Computed values

1. Cu2Ta4O11 (C2/c, monoclinic), temperature: 300: HSE06 hybrid DFT mean lattice thermal conductivity with one isotope of each element at 300 K by the Boltzmann equation in HSE06 2.69 W/(m K), share of the heat-carrying phonons' scattering that is by four-phonon collisions at 300 K by the Boltzmann equation in HSE06 14.8 %, free path beyond which half of the heat is carried at 300 K by the Boltzmann equation in HSE06 8.3 nm
2. ordered Ga0.2Al0.8P (Cmc2_1, orthorhombic), temperature: 300, grain: 20: HSE06 hybrid DFT mean lattice thermal conductivity with one isotope of each element at 300 K by the Boltzmann equation in HSE06 41.27 W/(m K), share of the heat-carrying phonons' scattering that is by four-phonon collisions at 300 K by the Boltzmann equation in HSE06 6.7 %, free path beyond which half of the heat is carried at 300 K by the Boltzmann equation in HSE06 234.2 nm